- monoclinic hafnium(IV) oxide [#14], Hf_i defect, lowest-energy configuration for each charge state: r2SCAN (remark: a doubtful state; not checked against measurements) lowest eigenvalue of the elastic dipole tensor in charge state +4, with the Fermi level at the VBM (positive for lattice expansion) 14.9 eV, second-largest principal value of the elastic dipole tensor P_ij at q = +4 with the Fermi level at the valence band edge (positive sign for expansion) 28.9 eV, largest principal elastic dipole component, q = +4, Fermi level referenced to and set at the VBM (positive sign for lattice dilation) 33.5 eV
- 4H-carborundum, B_C defect, lowest-energy configuration for each charge state: r2SCAN (remark: not checked against measurements) minimum principal component of the elastic dipole tensor for q = 0 (positive = expansive) 0.9 eV, middle principal value of the elastic dipole tensor P_ij at q = 0 (positive = expands the crystal) 9.7 eV, maximum eigenvalue of the elastic dipole tensor P_ij for q = 0 (positive = expansive) 9.9 eV